DFT results

| Compound | Case | Method | Remark | Result |
|---|---|---|---|---|
| N on O's site with added H near the interface of amorphous Al2O3 on amorphous In3GaZn2O8 | 2.4 Å into the amorphous In3GaZn2O8 from interface 1 | r²SCAN | one site in one model; the passivant doesn't stay bonded at the defect; its depth differs with its charge; this method missed its lab check | O–H interatomic distance, q = +6 0.994 Å; harmonic wavenumber of the O-H stretching vibration for charge state +6 3152 1/cm; anharmonic O-H stretch LVM frequency, charge state +6 2786 1/cm; harmonic ν(O-D) at q = +6 2294 1/cm; anharmonic O-D stretching frequency, charge state +6 2105 1/cm |
| oxygen vacancy with an added hydrogen atom near the interface of amorphous SiO<sub>2</sub> deposited on β-Ga<sub>2</sub>O<sub>3</sub>(-201) | 1.0 Å into β-Ga<sub>2</sub>O<sub>3</sub> from interface 1 | r²SCAN | one site in one model; the passivant doesn't stay bonded at the defect; its depth differs with its charge; this method missed its lab check | O–H interatomic distance, q = +3 0.989 Å; harmonic wavenumber of the O-H stretching vibration for charge state +3 3240 1/cm; anharmonic O-H stretch LVM frequency, charge state +3 2895 1/cm; harmonic ν(O-D) at q = +3 2359 1/cm; anharmonic O-D stretching frequency, charge state +3 2180 1/cm |
| N on O's site with added H near the interface of amorphous HfO2 on amorphous In2O3 | 2.3 Å into the amorphous In2O3 from interface 1 | r²SCAN | one site in one model; the passivant doesn't stay bonded at the defect; its depth differs with its charge; this method missed its lab check | O–H interatomic distance, q = +6 1.004 Å; harmonic wavenumber of the O-H stretching vibration for charge state +6 2931 1/cm; anharmonic O-H stretch LVM frequency, charge state +6 2430 1/cm; harmonic ν(O-D) at q = +6 2133 1/cm; anharmonic O-D stretching frequency, charge state +6 1883 1/cm |
| O vacancy with added H and OH near the interface of SiO2 on Si(001) (model 2) | 0.8 angstroms inside the silicon from interface 1 | r²SCAN | one site in one model; this method missed its lab check | O–H interatomic distance, q = 0 0.970 Å; harmonic wavenumber of the O-H stretching vibration for charge state 0 3586 1/cm; anharmonic O-H stretch LVM frequency, charge state 0 3343 1/cm; harmonic ν(O-D) at q = 0 2610 1/cm; anharmonic O-D stretching frequency, charge state 0 2482 1/cm |
| O dangling bond (back-bonded to two Hf atoms) with added H near the amorphous HfO<sub>2</sub>/monolayer WS<sub>2</sub> interface | 1.5 Å deep in a-HfO<sub>2</sub>, measured from interface 2 | r²SCAN+rVV10 | one site in one model; this method missed its lab check | O–H interatomic distance, q = 0 0.969 Å; harmonic wavenumber of the O-H stretching vibration for charge state 0 3688 1/cm; anharmonic O-H stretch LVM frequency, charge state 0 3504 1/cm; harmonic ν(O-D) at q = 0 2685 1/cm; anharmonic O-D stretching frequency, charge state 0 2587 1/cm |